Q: What does DFT-r2SCAN give for an O atom (bonded to 3 In and 1 Zn; 2.95 Å from the defect) at an O vacancy holding two H (charge +2; as one H on metal and a hydroxyl; the missing O was bonded to 4 In; nearest metals In at 2.0 Å, In at 2.1 Å, In at 2.4 Å, In at 2.6 Å and In at 3.5 Å) in In-Zn-O in the amorphous phase (In:Zn at. ratio 1:1) (remark: such values missed their lab check; a learned potential made the glass)?
A: The quadrupole coupling C_Q of ¹⁷O is 1.12 MHz and the field-gradient asymmetry η is 0.77.

Task: estimate the DFT-PBEsol result for a niobium-for-nickel substitution (NbNi) in beta-nickel monoaluminide (remark: not checked against measurements).
Answer: isotropic principal value of the elastic dipole (positive if it expands the crystal) 12.6 eV

Task: estimate the PBEsol ΔSCF on r2SCAN+rVV10 geometries result for a Ru atom (in O3Ru; bonded to 3 O, and to 2 Si of the surface) of reacted RuO4 (split into O2Ru (on Si) and 2 × O (on Si)) on hydrogen-passivated Si(100)-2×1 surface with a single H on every dimer atom (adsorbate coverage of 0.85 per nm²) (remark: its lab check passed, but had no case like this; its calibration, in a metal, may not carry over; other products may be lower; less sure, as electrons probably drifted into a level that the hole pulls down; less sure for a transition metal in a compound).
Answer: core-level Ru 3d5/2 binding energy (from the vacuum level of the adsorbate-free surface, calibrated to one measured line) 284.24 eV

Task: estimate the PBEsol (partly with r2SCAN force constants) + T-matrix and Boltzmann transport result for Sc on Ga's site in ZnInGaO4 (R3m) (ordered model, neutral, 1e20 defects/cm³) (remark: the same calculation in r2SCAN missed its lab check; the real, disordered material conducts heat much less well).
Answer: lattice thermal conductivity at 300 K (perpendicular to c) 24.9 W/(m K) and lattice thermal conductivity at 300 K (along c) 18.3 W/(m K)

Q: What does DFT-HSE06 give for extra O atom at an interstitial site near the amorphous Al2O3/amorphous InGa3Zn2O8 interface (2.9 Å from interface 2 in a-Al2O3, bonded to 4 Al for q = +2 and to 3 Al for q = -2) (remark: one site in one model; a metastable level; the glass itself may hold the carrier; this method missed its lab check; includes rebonding)?
A: The vertical level above valence band of amorphous InGa3Zn2O8 (charge -1 to 0) is 0.11 eV, the relaxation energy after the vertical transition (charge -1 to 0) is 1.98 eV and the mass-weighted displacement ΔQ between the charge states (0/-1) is 13.1 amu^½ Å.

Task: estimate the DFT-r2SCAN result for Ge on B's site in cubic BAs (F-43m) (charge +1).
Answer: on-site force constant of Ge (in any direction) 19.7 eV/Å²

Q: What does r2SCAN+rVV10 give for N2H4 adsorbed on TiN(111) with a full monolayer of NH at the next N lattice sites (molecularly adsorbed at 1.08 per nm²) (remark: an idealized termination)?
A: The deformation energy of the surface is 0.05 eV, the deformation energy of the adsorbate is 0.00 eV, the interaction energy of the deformed adsorbate and surface is -0.43 eV, the nonlocal dispersion term of the adsorption energy is -0.17 eV, the zero-point energy change on adsorption is 0.04 eV and the highest harmonic wavenumber of the adsorbate is 3545 cm-1.

Task: estimate the r2SCAN-D4//ωB97X-D3(BJ) result for CuI + AlH3 → CuH + AlH2I (gas-phase ligand exchange) (remark: not checked against measurements).
Answer: reaction enthalpy at 298 K -0.5 kJ/mol

Q: What does r2SCAN+rVV10 give for w-Ga0.75Sc0.25N:Lu with Lu at 4.17% of cation sites (no applied stress, one SQS realization with cell contents Ga34Sc12Lu2N48, uniformly poled (one domain)) (remark: not checked against measurements)?
A: The elastic constant C11 is 290 GPa, the elastic constant C12 is 142 GPa, the elastic constant C13 is 122 GPa, the elastic constant C33 is 249 GPa and the elastic constant C44 is 78 GPa.

Task: estimate the DFT (LDA) result for perovskite BaTiO3 with 1 Al for Ti and 1 Ta for Ti in 8 formula units (lowest arrangement found, stress-free, space group Cm, pseudocubic axes a ≤ b ≤ c) (remark: the same calculation in PBEsol on the r2SCAN+rVV10 structure missed its lab check).
Answer: optical permittivity along a 5.97, optical permittivity along b 5.92 and optical permittivity along c 5.92

Task: estimate the ωB97M-V//ωB97X-D3(BJ) result for the gas-phase dissociation SnH2(OH2)⁻ (in loosely held pieces) → SnH(OH2)⁻ (as loosely held pieces) + H (remark: not checked against measurements).
Answer: dissociation energy at 0 K 2.69 eV

Q: What does DFT-r2SCAN give for wurtzite-type AlN with zinc substituted on 8.33% and titanium on 8.33% of the cation sites ((0001) film, ε_xx = ε_yy = +1%, single SQS cell (Al40Zn4Ti4N48)) (remark: not checked against measurements)?
A: The lattice constant a is 3.173 Å and the lattice constant c is 4.961 Å.

Task: estimate the r2SCAN+rVV10 result for layered hexagonal (held flat) Al0.75Sc0.25N with Ga on 25% of the cation sites (stress-free, one quasi-random Al24Sc12Ga12N48 cell).
Answer: effective coordination number of Al 4.4, mean bond length of Al 1.966 Å, effective coordination number of Ga 4.4, mean bond length of Ga 2.001 Å, effective coordination number of Sc 4.8 and mean bond length of Sc 2.110 Å

Task: estimate the harmonic transition-state theory on r2SCAN+rVV10//rev-vdW-DF2 result for the reaction Al(CH3CH(CH3)O)* → Al* + CH3CH(CH3)O* on Al-terminated γ-TiAl(110) (remark: the same calculation in rev-vdW-DF2 missed its lab check on barriers; the saddle has no imaginary mode on a rigid slab; the slab's lower magnetic state isn't used).
Answer: log10 of the forward rate constant in s⁻¹ (200 °C) 2.0, log10 of the forward rate constant in s⁻¹ (300 °C) 3.7, log10 of the forward rate constant in s⁻¹ (400 °C) 4.9 and log10 of the backward rate constant in s⁻¹ (300 °C, per site at unit coverages) 8.6

Task: estimate the r2SCAN+rVV10 result for the reaction Ru(dmbd)(CO)3 → Ru(dmbd)(CO)2* + CO* (Ru(dmbd)(CO)3 = tricarbonyl(2,3-dimethylbutadiene)ruthenium) at a full inhibitor layer of butylphosphonic acid (bound by BuPO3H2 → PC4H10O3* + ½ H2; 5.4 per nm²) on clean Cu(111) surface (simulation cell cross-section 1.48 nm²) (remark: not checked against measurements; a surface atom is drawn up, over an unknown barrier; from a constrained structure, not a true saddle; the inhibitors move aside, over an unknown barrier).
Answer: transition-state energy (relative to the separated reactants) 3.76 eV and activation barrier (from the adsorbed state) 4.19 eV

Q: What does BEEF-vdW on rev-vdW-DF2 geometries give for an ordered monolayer of the silanetriol C8H20O3Si (O-H* + R-Si(OH)3 → O-Si(OH)2R* + H2O, R = octyl) on β-Si3N4(0001) (6.0 OH/nm², 6.0 NH/nm²) (4 molecules per square nanometre, with 2 in the computational cell) (remark: this kind of calculation missed its lab check; such changes were mostly too negative; the silanes aren't cross-linked)?
A: The change in work function on coating (the step in the vacuum level, with no band bending) is -1.50 eV.